Computed values

Calculations on an excess chlorine atom in a-Ta50N32O18 (mean over cells) with r2SCAN on a learned potential's geometries (remark: a learned potential made the glass; too high, as those sites weren't relaxed in DFT) yield a median ΔE of the other sites relative to the lowest-energy site of 4.88 eV.